Computed values

- Mo3Rh [Pm-3n]: HSE electronic density of states near the Fermi level (within about 0.2 eV) 0.742 states/eV per atom